DFT results

At the GGA-PBEsol level, the (112̄0) HfZnN₂ surface [R3̄m] (13.2 Å thin film) shows a surface energy of 1.36 J/m². According to r2SCAN+rVV10, a zinc-on-aluminum substitution (Zn_Al) in AlPtFeHf [F4̄3m] (1/8 substitution) has a density of states within about 0.4 eV of the Fermi level of 0.562 states/eV per atom, a spin polarisation near the Fermi level of 6.29 %, a net spin moment of the cell of 7.409 μB and a largest spin moment on one atom of 1.340 μB. According to r²SCAN, the (110) surface of IrAl3 [Pnma] (7.8 Å film) (remark: doubtful) has a density of states within about 0.2 eV of the Fermi level of 0.277 states/eV per atom. According to r²SCAN, ordered GaAs₀.₆Sb₀.₄ [Cm] has a lattice constant a of 7.159 Å, a lattice constant b of 20.72 Å and a lattice constant c of 4.146 Å. According to LDA, the (11-20) surface of LaGa2Ge2 [P-3m1] (4.4 Å film) (remark: doubtful) has a work function of 3.95 eV. At the r²SCAN level, a hafnium-on-vanadium substitution (Hf_V) in a sheet of CdV₂Br₆ (1/10 substitution) (remark: doubtful) shows an electron affinity of 3.35 eV. At the HSE06+D3(BJ) level, SbSe [Cm] shows a calculated band gap of 0.00 eV. At the rVV10 level, a titanium-on-germanium substitution (Ti_Ge) in GeBi₄Te₇ [P3̄m1] (1/4 substitution) (remark: doubtful: the moment doesn't fit the electron count, so bands are partly filled on this k-mesh) shows a net spin moment of the cell of 1.733 μB and a largest spin moment on one atom of 1.278 μB.